Calculated properties

1. WAg8Sb7Te16 [R-3m]: DFT (r2SCAN) (remark: the magnetic order is undecided) maximum magnetic moment on an individual atom 1.97 μ_B, magnetic polarization J 0.04 T, absolute value of the spin polarization at EF 60 %, lowest energy among non-FM spin configurations, referenced to FM -13 meV per magnetic atom
2. BiYCa15Si7O32 [Pm]: a learned potential, on a structure that the potential relaxed and DFT didn't V_MLIP (MLIP-relaxed geometry, not DFT-relaxed) 13.83 Å³/atom, E_f (MLIP energy and geometry, not DFT-relaxed) -3.328 eV per atom, MLIP energy above competing phases (MLIP-relaxed structure, no DFT relaxation) 45 meV/atom
3. Ga15MnY16O48 [P-1]: r2SCANh (remark: the magnetic order is undecided) maximum magnetic moment on an individual atom 3.30 μ_B, magnetic polarization J 0.05 T
4. titanium(IV) oxide-II, (120) facet: DFT (r2SCAN) E_surf 1.17 J/m2; vs expt.: TiO2 (rutile, P42/mnm): mean surface energy 2.2 J/m² (calorimetry)
5. MnCoPbF6 [P312]: hybrid DFT (HSE06) mean atomic volume 15.3 Å³/atom
6. BiO2 [Pna21]: DFT (r2SCAN) calculated density 9.00 g/cc, E_compound − E_competing phases 0 meV/atom, crystal binding energy relative to isolated atoms 3.75 eV per atom
7. Fe2Pt [Cmmm]: DFT (r2SCAN) shear elastic modulus 56 GPa, Young's modulus 153 GPa
8. GaNaSiO4 [R3], (11-20) facet: DFT (r2SCAN) E_surf 1.07 J/m2